Simulation summary

Crystal & Space group & System & Functional & Remark & Result \\
\hline
alpha-Al2O3 & - & defect pair of gallium incorporated on the aluminum sublattice and gallium incorporated on the aluminum sublattice (Ga(Al)–Ga(Al)), charge -1, spin 1/2, about C1 symmetry, nucleus: O with 2 Al at 1.79 to 1.86 Å and 2 Ga at 1.99 to 2.00 Å, 2.0 Å from the atom with the most spin & r2SCAN on HSE06 geometries & this charge is never the stable one; in a test radical the isotropic part was over 25% off the all-electron value & isotropic ¹⁷O hyperfine coupling a -186 MHz; axial ¹⁷O hyperfine coupling b (A∥ = a + 2b) -15.7 MHz \\
HfZrO4 & Pc & defect pair of lanthanum incorporated on the hafnium sublattice and carbon incorporated on the oxygen sublattice (La(Hf)–C(O)), polar orthorhombic phase, Hf and Zr in alternate (001) planes, charge 0, spin 1/2, on the O site with 2 Hf and 2 Zr at a mean 2.19 Å, about C1 symmetry, nucleus: O with 2 Hf at 2.13 to 2.24 Å and 2 Zr at 2.17 to 2.41 Å, 2.55 Å from the atom with the most spin & PBEsol on HSE06 geometries & this charge is never the stable one & isotropic ¹⁷O hyperfine coupling a -13.6 MHz; axial ¹⁷O hyperfine coupling b (A∥ = a + 2b) -7.39 MHz; quadrupole coupling eQVzz/h of ¹⁷O -0.94 MHz; net spin on the atom (in its Voronoi cell) 0.049 electrons \\
baddeleyite-type HfO2 & - & defect pair of tantalum incorporated on the hafnium sublattice and aluminum incorporated on the hafnium sublattice (Ta(Hf)–Al(Hf)), charge +1, spin 1/2, about C1 symmetry, nucleus: O with 1 Al at 2.08 Å and 2 Hf at 2.28 to 2.31 Å, with the most spin & DD-PBE0 on HSE06 geometries & a lower, rearranged state exists & isotropic ¹⁷O hyperfine coupling a -48.0 MHz; axial ¹⁷O hyperfine coupling b (A∥ = a + 2b) -126 MHz; quadrupole coupling eQVzz/h of ¹⁷O -14.0 MHz; net spin on the atom (in its Voronoi cell) 0.858 electrons \\
monoclinic ZrO2 & - & gallium incorporated on the zirconium sublattice (Ga(Zr)), charge +1, spin 1, about C1 symmetry, nucleus: O with 1 Ga at 2.13 Å and 2 Zr at 2.28 to 2.36 Å, with the most spin & hybrid DFT (HSE06) & a lower, rearranged state exists & isotropic ¹⁷O hyperfine coupling a -23.8 MHz; axial ¹⁷O hyperfine coupling b (A∥ = a + 2b) -64.5 MHz; quadrupole coupling eQVzz/h of ¹⁷O -14.4 MHz; field-gradient asymmetry η 0.28; net spin on the atom (in its Voronoi cell) 0.895 electrons; net s spin on the atom (in its PAW sphere) 0.013 electrons \\
MgO & Fm-3m & Li on Mg's site, charge +1, spin 1, about Cs symmetry, nucleus: O with 6 Mg at 2.06 to 2.13 Å, 2.95 Å from the atom with the most spin, mean of 2 alike & PBEsol on HSE06 geometries & HSE06, which gave the structure, may spread the hole too far & isotropic ¹⁷O hyperfine coupling a -0.31 MHz; axial ¹⁷O hyperfine coupling b (A∥ = a + 2b) -2.55 MHz; quadrupole coupling eQVzz/h of ¹⁷O -0.47 MHz; net spin on the atom (in its Voronoi cell) 0.035 electrons \\
quartz (SiO2) & P3_221 & defect pair of an oxygen self-interstitial and sulfur incorporated on the oxygen sublattice (O(i)–S(O)), charge -1, spin 1/2, about C1 symmetry, nucleus: O with 2 Si at 1.57 to 1.71 Å, 2.72 Å from the atom with the most spin & r2SCAN on HSE06 geometries & this charge is never the stable one; in a test radical the isotropic part was over 25% off the all-electron value & isotropic ¹⁷O hyperfine coupling a -0.79 MHz; axial ¹⁷O hyperfine coupling b (A∥ = a + 2b) -2.95 MHz \\
beta-Ga2O3 & C2/m & Li on Ga's site next to Si on Ga's site, charge +1, spin 1, on the Ga site with 4 O at a mean 1.84 Å and the Ga site with 4 O at a mean 1.84 Å, about C1 symmetry, nucleus: O with 3 Ga at 1.85 to 2.00 Å, 4.93 Å from the atom with the most spin & r2SCAN on HSE06 geometries & in a test radical the isotropic part was over 25% off the all-electron value & isotropic ¹⁷O hyperfine coupling a -19.2 MHz; axial ¹⁷O hyperfine coupling b (A∥ = a + 2b) -13.8 MHz \\
HfSiO4 & I41/amd & La on Hf's site next to a vacancy of O, charge +2, spin 1/2, about C1 symmetry, nucleus: O with 1 Si at 1.65 Å and 2 Hf at 2.10 to 2.88 Å, with the most spin & r2SCAN on HSE06 geometries & the defect's images may have set the spin's place; in a test radical the isotropic part was over 25% off the all-electron value & isotropic ¹⁷O hyperfine coupling a -77.8 MHz; axial ¹⁷O hyperfine coupling b (A∥ = a + 2b) -83.5 MHz \\